{"compound": "GaTi3", "space_group": "Pmmn", "method": "PET-OMAD-S (machine-learned potential)", "heat of formation [eV atom⁻¹]": -0.34}
{"compound": "Ni4LaSi", "space_group": "Cmmm", "method": "r2SCAN", "heat of formation [eV atom⁻¹]": -0.50}
{"compound": "Nb2LuK3O8", "space_group": "P-3m1", "method": "LDA", "remark": "doubtful: it includes the strain energy of another functional's geometry", "heat of formation [eV atom⁻¹]": -2.91}
{"compound": "Zn4RbP3", "space_group": "R-3m", "method": "r2SCAN", "heat of formation [eV atom⁻¹]": -0.39}
{"compound": "B2 AuMg", "space_group": "Pm-3m", "method": "PBEsol", "heat of formation [eV atom⁻¹]": -0.61}
{"compound": "ordered In0.25Al0.75As0.25Sb0.75", "space_group": "R3m", "method": "PBEsol", "heat of formation [eV atom⁻¹]": -0.14}
{"compound": "YLiS2", "space_group": "P3m1", "method": "HSE06", "remark": "doubtful: it includes the strain energy of another functional's geometry", "heat of formation [eV atom⁻¹]": -2.04}
{"compound": "Ti4Pt4Ge3Si", "space_group": "Amm2", "method": "PBEsol", "heat of formation [eV atom⁻¹]": -0.92}
{"compound": "Al3Sc3PNO6", "space_group": "Cm", "method": "WC", "remark": "doubtful: it includes the strain energy of another functional's geometry", "heat of formation [eV atom⁻¹]": -2.55}
{"compound": "PbSn3Se3S", "space_group": "Amm2", "method": "LAK", "remark": "doubtful: it relaxed to a cell whose proportions differ from the given one's by over 8%", "heat of formation [eV atom⁻¹]": -0.46}
{"compound": "chalcopyrite AgGaS2", "space_group": "I-42d", "method": "PET-OMAD-S (machine-learned potential)", "heat of formation [eV atom⁻¹]": -0.52, "experiment": "formation enthalpy = -302.8 kJ/mol (298 K, EMF)"}
{"compound": "AlInZnSe2S2", "space_group": "C2", "method": "LDA", "remark": "doubtful: it includes the strain energy of another functional's geometry", "heat of formation [eV atom⁻¹]": -0.78}
{"compound": "HPbSI", "space_group": "C2/m", "method": "LDA", "heat of formation [eV atom⁻¹]": -0.79}
{"compound": "Zn3Be3SeTe5", "space_group": "P3m1", "method": "PET-MAD-S 1.6 (machine-learned potential)", "heat of formation [eV atom⁻¹]": -0.56}
{"compound": "Sc2GaC", "space_group": "R3m", "method": "r2SCAN", "heat of formation [eV atom⁻¹]": -0.65}
{"compound": "In2MgSr", "space_group": "Fm-3m", "method": "PET-OMAD-S (machine-learned potential)", "heat of formation [eV atom⁻¹]": -0.31}
{"compound": "PbS2", "space_group": "Pnnm", "method": "SG4", "heat of formation [eV atom⁻¹]": -0.21}
{"compound": "Pb3As4", "space_group": "P-43m", "method": "r2SCAN", "heat of formation [eV atom⁻¹]": 0.14}
{"compound": "Sr3Ga2O6", "space_group": "I4/mmm", "method": "HSE06", "heat of formation [eV atom⁻¹]": -2.50}
{"compound": "Mo10AlSn", "space_group": "C2/m", "method": "SCAN+rVV10", "heat of formation [eV atom⁻¹]": 0.06}
{"compound": "Ag2RhZr", "space_group": "I4/mmm", "method": "PBEsol", "heat of formation [eV atom⁻¹]": -0.37}
{"compound": "AlIn5As6", "space_group": "P-31m", "method": "MS1", "heat of formation [eV atom⁻¹]": -0.02}
{"compound": "Al2Ga2N3As", "space_group": "Cm", "method": "LDA", "heat of formation [eV atom⁻¹]": -0.71}
{"compound": "Ge4C", "space_group": "C2/m", "method": "r2SCAN", "heat of formation [eV atom⁻¹]": 0.37}
{"compound": "ordered Ta1.5Nb0.5VC3", "space_group": "P4mm", "method": "PET-OMat-S (machine-learned potential)", "heat of formation [eV atom⁻¹]": -0.53}
{"compound": "TiBaAs2O8", "space_group": "C2/m", "method": "vdW-DF2", "heat of formation [eV atom⁻¹]": -2.28}
{"compound": "Ti2InSi", "space_group": "P4/mmm", "method": "PBEsol", "heat of formation [eV atom⁻¹]": -0.44}
{"compound": "PdMg2O4", "space_group": "Cmmm", "method": "LDA", "heat of formation [eV atom⁻¹]": -2.08}
{"compound": "TaAu4", "space_group": "I4/m", "method": "optB88-vdW", "heat of formation [eV atom⁻¹]": -0.02}
{"compound": "LiTiRhSi", "space_group": "F-43m", "method": "r2SCAN", "heat of formation [eV atom⁻¹]": -0.85}
{"compound": "Ru2LaGeP", "space_group": "I4mm", "method": "LDA", "heat of formation [eV atom⁻¹]": -0.91}
{"compound": "HgZn2Mg3S6", "space_group": "P3m1", "method": "optB86b-vdW", "remark": "doubtful: it includes the strain energy of another functional's geometry", "heat of formation [eV atom⁻¹]": -1.10}